Calculated properties

Crystal, System, Method, Remark, Result
polar orthorhombic (Pca21) ZrO2 with Al on 6.25% of the cation sites and H on 3.12% of the anion sites, "stress-free, one quasi-random Zr30Al2O62H2 cell, single domain, axis 1 the long one and 3 along the polarization as counted from fluorite", DFT (r2SCAN), not checked against measurements, "piezoelectric constant d33 -3.1 pm/V; piezoelectric constant d31 -3.7 pm/V; piezoelectric constant d32 -2.6 pm/V; piezoelectric constant d15 -4.2 pm/V; piezoelectric constant d24 9.1 pm/V; piezoelectric constant d33,f of a clamped film (along c) -4.95 pm/V"
Ag-doped polar orthorhombic HfO2 (Pca2₁) with Ag on 6.25% of cation sites and charge-compensating vacancies on 4.69% of O sites, "σ = 0, Hf30Ag2O61 SQS (one configuration), monodomain, direction 1 = longest axis, direction 3 = +P defined from the fluorite structure", DFT (PBEsol), "not checked against measurements; uncertain, as one strain is very soft", piezoelectric constant d33 -1.3 pm/V; piezoelectric constant d31 2.5 pm/V; piezoelectric constant d32 -3.9 pm/V; piezoelectric constant d15 5.1 pm/V; piezoelectric constant d24 13.8 pm/V
"Al/H co-substituted polar orthorhombic Hf0.5Zr0.5O2, Al at 3.12% of the cation sublattice and H at 1.56% of the anion sublattice", "σ = 0, Zr16Hf15AlO63H SQS (one configuration), monodomain, direction 1 = longest axis, direction 3 = +P defined from the fluorite structure", DFT (PBEsol), not checked against measurements, "piezoelectric constant d33 -2.7 pm/V; piezoelectric constant d31 -2.6 pm/V; piezoelectric constant d32 -2.4 pm/V; piezoelectric constant d15 -3.0 pm/V; piezoelectric constant d24 8.6 pm/V; piezoelectric constant d33,f of a clamped film (along c) -4.32 pm/V"
"La,P-codoped polar orthorhombic Hf0.5Zr0.5O2 (Pca2₁) with 3.12% La and 3.12% P on the cation sites", "σ = 0, Hf15Zr15LaPO64 SQS (one configuration), monodomain, direction 1 = longest axis, direction 3 = +P defined from the fluorite structure", hybrid DFT (HSE06), not checked against measurements, "piezoelectric constant d33 -1.2 pm/V; piezoelectric constant d31 -5.6 pm/V; piezoelectric constant d32 -2.0 pm/V; piezoelectric constant d15 -3.6 pm/V; piezoelectric constant d24 6.6 pm/V; piezoelectric constant d33,f of a clamped film (along c) -3.45 pm/V"
"N/F anion-codoped Pca21 Hf0.5Zr0.5O2, N on 3.12% and F on 3.12% of the anion sublattice", "σ = 0, Hf16Zr16O60N2F2 SQS (one configuration), monodomain, direction 1 = longest axis, direction 3 = +P defined from the fluorite structure", r2SCAN+rVV10, not checked against measurements, "piezoelectric constant d33 -1.5 pm/V; piezoelectric constant d31 -2.5 pm/V; piezoelectric constant d32 -2.3 pm/V; piezoelectric constant d15 -2.7 pm/V; piezoelectric constant d24 6.9 pm/V; piezoelectric constant d33,f of a clamped film (along c) -3.00 pm/V"
polar orthorhombic (space group No. 29) HfO2 co-substituted with Al (3.12% of cation sites) and Sc (3.12% of cation sites) plus compensating O-site vacancies (1.56% of O sites), "σ = 0, Hf30AlScO63 SQS (one configuration), monodomain, direction 1 = longest axis, direction 3 = +P defined from the fluorite structure", DFT (PBEsol), not checked against measurements, "piezoelectric constant d33 -2.8 pm/V; piezoelectric constant d31 -2.2 pm/V; piezoelectric constant d32 -1.6 pm/V; piezoelectric constant d15 -1.8 pm/V; piezoelectric constant d24 7.2 pm/V; piezoelectric constant d33,f of a clamped film (along c) -4.01 pm/V"
polar orthorhombic (Pca21) ZrO2 with Mg on 6.25% of the cation sites and W on 6.25% of the cation sites, "stress-free, one quasi-random Zr28Mg2W2O64 cell, single domain, axis 1 the long one and 3 along the polarization as counted from fluorite", hybrid DFT (HSE06), not checked against measurements, "piezoelectric constant d33 -2.6 pm/V; piezoelectric constant d31 -11.5 pm/V; piezoelectric constant d32 -2.2 pm/V; piezoelectric constant d15 -7.8 pm/V; piezoelectric constant d24 6.9 pm/V; piezoelectric constant d33,f of a clamped film (along c) -5.16 pm/V"
"V/N co-substituted polar orthorhombic HfO2, V at 12.5% of the cation sublattice and N at 6.25% of the anion sublattice", "σ = 0, Hf28V4O60N4 SQS (one configuration), monodomain, direction 1 = longest axis, direction 3 = +P defined from the fluorite structure", hybrid DFT (HSE06), not checked against measurements, "piezoelectric constant d33 -6.5 pm/V; piezoelectric constant d31 -19.0 pm/V; piezoelectric constant d32 4.3 pm/V; piezoelectric constant d15 -19.4 pm/V; piezoelectric constant d24 3.8 pm/V; piezoelectric constant d33,f of a clamped film (along c) -6.61 pm/V"